r2SCAN+rVV10 with HSE06 band edges predicts that spinel Mg2GeO4 (110)/orthorhombic LaScO3 (001) has a valence offset (film less substrate) of -0.502 eV and a conduction offset (film less substrate) of -1.09 eV.